{"compound": "InP(100)-(2×2), ending in P dimers with one H each", "system": "etch step *In + *PH2 + HF(g) → *In-F + PH3(g) (HF turning PH2 into PH3; once the site has reacted with 1 HF), 1.39 nm² cell", "method": "r2SCAN+rVV10", "length of the new In-F bond in the product [Å]": 2.21}
{"compound": "m-hafnium(IV) oxide", "system": "complex of F at an interstitial site and a F dopant on an O site (Fᵢ–F(O)), charge -1, spin 1/2, on the O site with 3 Hf at a mean 2.08 Å, about C1 symmetry, nucleus: O with 4 Hf at 2.13 to 2.23 Å, 2.23 Å from the atom with the most spin", "method": "r2SCAN on HSE06 geometries", "remark": "in a test radical the isotropic part was over 25% off the all-electron value", "isotropic ¹⁷O hyperfine coupling a [MHz]": -7.84, "axial ¹⁷O hyperfine coupling b (A∥ = a + 2b) [MHz]": -4.05}
{"compound": "wurtzite Al₀.₇₅Sc₀.₂₅N doped with 16.7% Ga on the cation sites", "system": "(0001) film at +2% biaxial strain, one quasi-random Al28Sc12Ga8N48 cell, uniform polarization reversal through the layered hexagonal structure", "method": "r²SCAN", "remark": "the same calculation in r2SCAN+rVV10 missed its lab check; real films switch at far lower fields", "intrinsic coercive field from the path's steepest slope (forward) [MV/cm]": 22.0, "intrinsic coercive field from the path's steepest slope (backward) [MV/cm]": 21.5}
{"compound": "amorphous Ru₇₀Ta₃₀ with one added Cu atom", "system": "relaxed from the largest voids, mean over sites", "method": "r²SCAN", "remark": "not checked against measurements; a learned potential made the glass", "solution energy (against bulk Cu) [eV]": 0.41, "solution energy at the easiest hop's saddle (against bulk Cu) [eV]": 1.77}
{"compound": "free pair of neutral magnesium and indium atoms", "system": "lowest electronic state found, spin-unrestricted", "method": "scalar-relativistic r2SCAN", "net number of unpaired spins (1.8 Å apart)": 3, "net number of unpaired spins (2 Å apart)": 1, "net number of unpaired spins (2.2 Å apart)": 1, "net number of unpaired spins (2.4 Å apart)": 1, "net number of unpaired spins (2.6 Å apart)": 1, "net number of unpaired spins (2.8 Å apart)": 1}
{"compound": "α-aluminium trifluoride", "space_group": "R3̄c", "system": "As dopant on an Al site (AsAl)", "method": "r2SCAN with HSE06 band edges", "remark": "an unsure finite-size correction", "zero phonon line (electron capture at charge +2) [eV]": 6.75, "relaxation energy (electron capture at charge +2) [eV]": 3.07, "mean phonon energy (electron capture at charge +2) [meV]": 85, "lower bound on the Huang Rhys factor (electron capture at charge +2)": 36.2, "classical barrier to nonradiative capture (electron capture at charge +2) [eV]": 1.10, "emission width at 300 K (electron capture at charge +2) [eV]": 1.25}
{"compound": "layered hexagonal (held flat) AlN", "system": "clamped to the wurtzite phase's (0001) plane at +2% biaxial strain", "method": "r2SCAN+rVV10", "remark": "not checked against measurements", "lattice constant a [Å]": 3.166, "lattice constant c [Å]": 4.292}
{"compound": "amorphous indium gallium zinc oxide with an atomic ratio of In:Ga:Zn = 1:3:2", "system": "O atom (bonded to 2 In and 1 Ga at 1.90 to 2.14 Å), defect-free, quenched sample 2", "method": "r2SCAN with semicore states", "remark": "such values missed their lab check; a learned potential made the glass", "quadrupole coupling C_Q of ¹⁷O [MHz]": 5.86}
{"compound": "methyl-terminated amorphous SiO₂ with residual OH (2.8 Si-CH₃ and 1.4 OH per nm²), a model of SiOCH", "system": "(cyclopentadienyl)trimethoxohafnium adsorbed, 1.45 nm² cell, gas at 10 Pa", "method": "transition-state theory on HSE06-D3(BJ)//r2SCAN+rVV10", "remark": "not checked against measurements; one patch of a glass that a learned potential made; the slab may have a lower form", "log10 of the equilibrium fractional coverage by the intact molecule, ignoring reactions (250 °C)": -8.0}
{"compound": "atomic F adsorbed on TiN(111), with a full layer of F in the places of the next N", "system": "coverage 1.08 per nm²", "method": "r2SCAN+rVV10", "remark": "an idealized termination; a bond of the surface opens", "net Bader charge on the adsorbate [e]": -0.77, "work function change on adsorption [eV]": 0.49, "magnitude of the adsorbate's Hirshfeld spin moment [μB]": 0.00}
{"compound": "tetragonal Ta₂Si (ditantalum silicide)", "space_group": "I4/mcm", "system": "Si_Ta-V_Ta pair", "method": "PBEsol", "remark": "the same calculation in r2SCAN missed its lab check on diffusion in compounds", "effective formation energy (stoichiometric crystal at 300 °C) [eV]": 4.61}
{"compound": "HCl adsorbed on GaN(0001), with H on three in four of the top Ga atoms", "system": "coverage 0.95 per nm², intact", "method": "HSE06-D3//r2SCAN+rVV10", "remark": "not checked against measurements; the slab has an unscreened polarization field; at best metastable, as a reacted form is lower in r2SCAN+rVV10", "adsorption energy (negative if bound) [eV]": -0.18}
{"compound": "amorphous InGaZnO4 of low density (4.75 g/cm³)", "system": "Ga atom (neighbours O at 1.80, 1.89 and 1.99 Å; H at 1.59 Å; nearest metal Zn at 3.20 Å; 1.59 Å from the defect) at an O vacancy holding one H (charge -1; as H on metal; the missing O was bonded to 2 In, 1 Ga and 1 Zn; nearest metals Ga at 1.7 Å, Zn at 2.6 Å, In at 2.6 Å, In at 3.0 Å and Zn at 3.4 Å)", "method": "LAK ΔSCF on r2SCAN geometries", "remark": "not checked against measurements; a learned potential made the glass; it may ionize in a larger cell; metals trap two of the electrons, and in HSE06 such forms are almost never as stable as charge +1; includes a lasting rearrangement of the glass; without the cell's charged background, about 0.2 eV higher per unit of positive charge", "core-level Ga 2p binding-energy shift (relative to its element's mean in the defect-free film) [eV]": -0.23}
{"compound": "unpassivated Co(0001) surface", "system": "reaction Ru(dmbd)(CO)3 → Ru(dmbd)(CO)2* + CO* (dissociative adsorption; dmbd = 2,3-dimethylbutadiene), 0.84 nm² cell", "method": "rev-vdW-DF2//r2SCAN+rVV10", "remark": "not checked against measurements", "adsorption energy before reaction (negative if bound) [eV]": -2.56, "reaction energy (from the separated reactants to the product) [eV]": -3.04, "reaction energy (from the separated reactants to the product, at the best site found) [eV]": -3.11}
{"compound": "CoTe2", "space_group": "P-3m1", "system": "r2SCAN structure", "method": "LAK + Boltzmann transport with a constant mean free path", "remark": "the same calculation in r2SCAN missed its lab check; without dispersion, so weakly bound layers or chains may lie too far apart; so anisotropic that a polycrystal's value can lie far from the mean", "ordinary weak-field Hall coefficient at 295 K (negative if electron-like) (field along a) [×10⁻¹⁰ m³/C]": 2.76, "ordinary weak-field Hall coefficient at 295 K (negative if electron-like) (field along c) [×10⁻¹⁰ m³/C]": 4.20, "ordinary weak-field Hall coefficient at 295 K (negative if electron-like) (averaged over directions) [×10⁻¹⁰ m³/C]": 3.24}
{"compound": "a 5-atom W cluster on Cu(100)", "method": "r2SCAN+rVV10", "remark": "this method missed its lab check; reactions weren't searched for, so a lower one may exist", "energy of a form that breaks surface bonds, relative to the lowest intact form [eV]": -0.57}